Within LAK on r²SCAN geometries, an O atom (bonded to 3 Zn; to 4 Zn without the defect; 2.41 Å from the defect) at an O vacancy holding one H (charge +1; as H on metal; the missing O was bonded to 2 Ga and 1 Zn; nearest metals Ga at 1.7 Å, Zn at 2.9 Å, Ga at 3.0 Å, Zn at 3.4 Å and Zn at 3.4 Å) in a-Ga-Zn-O (cation ratio Ga:Zn = 1:2) (remark: such values missed their lab check; a learned potential made the glass) is found to have a ¹⁷O NMR quadrupolar coupling parameter C_Q of 3.11 MHz.

aqueous-phase silicon–oxygen bond scission by HF$_{2}$⁻ in silicon oxynitride modeled as the SiF$_{3}$-OSi(NH$_{2}$)$_{3}$ cluster (plus 3 explicit H2O, etchant conc. 1 M, proceeding associatively) was studied in ωB97M-V/SMD//B3LYP-D4 (remark: this method missed its lab check; no saddle was found, so a constrained structure stands in for it), where its electronic energy of TS1 (Si–O bond formation and H transfer) relative to the separated reactants equals -42.2 kJ mol⁻¹.

A pair made of an oxygen self-interstitial and aluminum replacing zinc ($\mathrm{O_{i}}$–$\mathrm{Al_{Zn}}$) in GaInO$_{4}$Zn [P2/m] (cation-ordered structure, lowest-energy configuration for each charge state) was studied in HSE06 (remark: not checked against measurements), where its lowest principal value of the elastic dipole tensor for q = -1, E$_{F}$ = E$_{VBM}$ (positive = expansive) equals -0.5 eV, its P$_{2}$ (principal elastic dipole components ordered P$_{1}$ ≤ P$_{2}$ ≤ P$_{3}$, positive = expansive), q = -1, E$_{F}$ = E$_{VBM}$ equals 11.3 eV and its largest elastic dipole eigenvalue at charge -1, Fermi energy at the valence-band maximum (positive if the lattice expands) equals 13.3 eV.

Within ωB97M-V//ωB97X-D3(BJ), the dissociative (e,2e) reaction of gas-phase ScOCl leading to neutral ScCl and the O⁺ ion (remark: not checked against measurements; a ground state's spin is unsure; spin-contaminated) is found to have a thermodynamic threshold energy at 0 K of 20.69 eV.

Sulfur replacing silicon (SSi) in 4H-CSi [P6$_{3}$mc] (Si_k site, net magnetic moment 1 μB when the charge is +1 and 0 μB when it is 0) was studied in HSE06 + one-dimensional multiphonon theory (remark: the same atoms are lower as another defect; other routes probably dominate; such values missed their lab check badly, and real capture can be far faster), where its σ$_{n}$(T = 300 K) for direct multiphonon capture of an electron at a defect of charge +1 equals 3.1e-16 cm², its σ$_{n}$(T = 150 K) for direct multiphonon capture of an electron at a defect of charge +1 equals 4.7e-16 cm², its σ$_{n}$(T = 450 K) for direct multiphonon capture of an electron at a defect of charge +1 equals 3e-16 cm², its C$_{n}$ (300 K, direct multiphonon capture, defect charge q = +1 before capture) equals 6e-09 cm³/s, its thermal activation energy of σ$_{n}$ near 300 K, electron capture at q = +1 equals -0.01 eV and its σ$_{p}$ (direct multiphonon, 300 K, q = 0) equals 1.3e-24 cm².

Within RPBE on r²SCAN+rVV10 geometries, Cu on free-standing 1L h-BN with a V_B under +4% biaxial strain (tensile) (remark: the same calculation in r2SCAN+rVV10 missed its lab check) is found to have a −ΔE$_{ads}$ at the most stable site, relative to the free atom of 5.65 eV, a relative energy of the permeation transition state (reference: isolated atom) of -5.26 eV, an energy of the lowest-energy site referenced to the adatom on the pristine sheet of -5.69 eV and a transition-state energy of through-layer migration, adatom on the pristine layer as reference of -5.30 eV.

an added fluorine atom in amorphous Ti$_{37}$Al$_{27}$C$_{36}$ (in one cell, at the highest saddle of the easiest endless path, with nearby atoms Al 1.78, Ti 2.06, Al 2.21 Å away, without zero-point energy) was studied in RPBE on rescaled r²SCAN geometries (remark: not checked against measurements; for H in metallic glasses such barriers are mostly above the measured ones; a learned potential made the glass), where its per-atom activation energy of the permeation coefficient with F$_{2}$ gas as the reference state equals -2.03 eV.

A surface Al atom (bonded to 3 N, and to Cl of the adsorbate; level with the adsorbate-free surface's top heavy atom; Al-N 1.78 to 1.90 Å, Al-adsorbate Cl 2.35 Å; one of 2 alike) beside intact adsorbed ZrCl4 on bare AlN(10-10) (coverage 1.08 per nm²) was studied in PBEsol ΔSCF on r²SCAN+rVV10 geometries (remark: its lab check passed, but had no case like this; its calibration, in a metal, may not carry over), where its BE(Al 2p3/2) relative to E$_{vac}$ of the surface prior to adsorption (single-line experimental calibration) equals 77.97 eV.

Within HSE06, an interstitial iridium atom ($\mathrm{Ir_{i}}$) in monoclinic HfO$_{2}$ [P2$_{1}$/c] (M$_{tot}$ = 1 μ_B at q = +4, M$_{tot}$ = 0 μ_B at q = +3) (remark: an unsure charge correction; such values missed their lab check) is found to have a spectral width of the emission at T = 0 K (e⁻ capture, initial q = +4) of 0.51 eV.

Within transition-state theory on ωB97M-V//r²SCAN+rVV10, the reaction SiCl2(g) + H* → SiHCl2* (insertion in a surface bond) at a surface Si atom on H-terminated Si$_{0.5}$Ge$_{0.5}$(001)-(2×1) at the in-plane lattice parameter of Si (−2.0% strain) (2.36 nm² simulation cell) (remark: not checked against measurements; one random arrangement of the alloy) is found to have a log10 of the surface reaction rate constant in s⁻¹, starting from the adsorbed state, at 800 °C of 8.2 and a log10 of the surface reaction rate constant in s⁻¹, starting from the adsorbed state, at 1000 °C of 8.9.

the gas-phase dissociation SbH2(NEtMe) → SbH(NEtMe) + H was studied in ωB97M-V//ωB97X-D3(BJ) (remark: not checked against measurements), where its bond dissociation energy D_0 equals 2.63 eV.

Within r2SCAN, an In atom (bonded to 5 O at 2.02 to 2.27 Å) (the lower in coupling of 2 such) in non-crystalline In–Ga–Zn oxide with [In]:[Ga]:[Zn] = 2:2:1 (defect-free, melt-quenched sample 4) (remark: such values missed their lab check, which had only other elements; a learned potential made the glass) is found to have a ¹¹⁵In quadrupole coupling C_Q (eQV_zz/h) of 153 MHz and an asymmetry parameter η of the electric field gradient tensor of 0.48.

W at the Σ11 (113)[1-10] symmetric tilt grain boundary in bcc Mo (1.01 solute atoms per nm²) was studied in PBEsol (remark: the same calculation in r2SCAN missed its lab check; the solute's site lies off the boundary plane), where its ΔE$_{seg}$ of the lowest-energy segregation site vs. the most stable bulk Mo site (negative = favourable) equals 0.01 eV.

Within CCSD(T)//ωB97X-D3(BJ), MnH⁻ formation from gaseous MnH(CO) by electron-induced dipolar dissociation with loss of CO⁺ (remark: not checked against measurements; spin-contaminated) is found to have a thermodynamic threshold energy at 0 K of 13.67 eV.

[Ce(HO$_{2}$)(H$_{2}$O)$_{6}$]²⁺ + HO$_{2}$⁻ = [Ce(HO$_{2}$)$_{2}$(H$_{2}$O)$_{5}$]⁺ + H$_{2}$O (aqueous) (ligand, in any protonation state: peroxide) was studied in ωB97M-V/C-PCM//B3LYP-D4 with no outer waters (remark: the same calculation in ωB97M-V/SMD missed its lab check), where its log10 of the stability constant at 25 °C equals 20.0.

Within PBEsol, Ga2O3 [C2/m] (β-gallia-type structure, axes b < c < a, β = 104°, in shear on (100) along [011], other stresses relaxed) (remark: the same calculation in r2SCAN missed its lab check) is found to have an ideal shear strength (first maximum of the true stress) of 16.5 GPa.

An In atom (neighbours O at 2.07, 2.12, 2.15, 2.30 and 2.34 Å; H at 2.05 Å; nearest metal Zn at 3.04 Å; 2.05 Å from the defect) at an O vacancy holding one H (charge 0; as H on metal; the missing O was bonded to 1 In, 1 Ga and 2 Zn; nearest metals Zn at 1.7 Å, Zn at 1.9 Å, Ga at 2.2 Å, In at 2.3 Å and Zn at 2.8 Å) in non-crystalline In–Ga–Zn oxide with [In]:[Ga]:[Zn] = 1:3:6 was studied in r2SCAN (remark: a learned potential made the glass; it may ionize in a larger cell; this form is never the stable one in HSE06), where its integrated s spin density within the atom's PAW sphere equals 0.005 electrons, its α minus β p-electron population in the atom's PAW sphere equals 0.005 electrons and its n$_{d}$↑ − n$_{d}$↓ in the atom's PAW sphere equals 0.004 electrons.

La/Ta co-doped tetragonal Hf$_{0.5}$Zr$_{0.5}$O$_{2}$ (P42/nmc) with 6.25% La and 6.25% Ta on the cation sites (0 GPa, Hf$_{14}$Zr$_{14}$La$_{2}$Ta$_{2}$O$_{64}$ quasirandom supercell, single configuration) was studied in PBEsol (remark: the same calculation in r2SCAN+rVV10 missed its lab check), where its energy relative to the polar o-phase (Pca2_1) equals 23.9 meV per formula unit.

the elementary step cyclo[C(CH$_{3}$)(SiCl$_{2}$)CHCHCHCH]* → C5H4Me* + SiCl$_{2}$* on the silicon-terminated PtSi(011) surface (cell with b < a < c) was studied in optB88-vdW//rev-vdW-DF2 (remark: the same calculation in rev-vdW-DF2 missed its lab check; a much lower path may exist), where its E$_{a}$ from the adsorbed reactant equals 1.44 eV.

the N-for-O substitution in amorphous Ga-Zn oxide with 1 Ga to every 5 Zn (E$_{F}$ = E$_{C}$, relative to ½N$_{2}$ and ½O$_{2}$, O site with Zn neighbors at 1.89, 1.94, 1.96 and 2.19 Å in the pristine host) was studied in r2SCAN (remark: a learned potential made the glass; not checked against measurements, and a related check on crystals missed; a single hole may be bound too weakly; one site in one model), where its formation energy of the defect in the 0 charge state equals 4.24 eV.

Within r²SCAN+rVV10, Sn adatom on a freestanding 2H-MoTe$_{2}$ monolayer is found to have an equilibrium charge state at midgap of 0.00 e.

Off-center Cl_Ca in CaSi [Cmcm] was studied in PBEsol (remark: not checked against measurements), where its formation energy relative to the most stable Cl site in the extreme Ca-rich limit, where a native defect has zero formation energy equals 4.38 eV, its formation energy relative to the most stable Cl site in the extreme Si-rich limit, where a native defect has zero formation energy equals 0.00 eV and its formation energy above that of the most favorable Cl site, for chemical potentials at the middle of their allowed range equals 1.83 eV.

a vacancy on an O site in a stack of m-HfO$_{2}$(001) with TiN(111) electrodes on both sides (monoclinic HfO$_{2}$ region, 7.4 Å away from the last atomic plane of the electrode at interface 1, bonded to 3×Hf, 6.3×10¹³ cm⁻²) was studied in LAK (remark: one site in one model; not checked against measurements), where its formation energy with E$_{F}$ at the electrode Fermi level, relative to O$_{2}$ molecules equals 6.71 eV, its scavenging energy to move this site's O into the electrode (negative if favourable), on an inner site of the electrode's N, which is pushed towards the interface or into it equals 6.83 eV, its ΔE$_{scav}$ for O from this site into a N vacancy already present in the electrode (< 0 favourable) equals 2.01 eV and its ΔE(O: this site → nearer interface), negative if favorable equals 1.56 eV.

Within r²SCAN+rVV10, CO adsorbed at the bare (-111) face of monoclinic ZrO$_{2}$ (coverage 0.75 × 10¹⁴ cm⁻², molecular state) is found to have a deformation energy of the substrate of 0.04 eV, an adsorbate distortion energy of 0.00 eV, an interaction energy of the deformed adsorbate and surface of -0.60 eV, a dispersion component of the adsorption energy from the nonlocal correlation functional of -0.13 eV, a change in zero-point vibrational energy on adsorption of 0.05 eV and a highest harmonic wavenumber of the adsorbate of 2225 cm-1.